Computed values

At the LDA level, a neutral F interstitial (F_i) in Hf2S2SeTe [Pm, no. 6] (24-atom cell) shows a density of states within about 0.4 eV of the Fermi level of 0.173 states/eV per atom.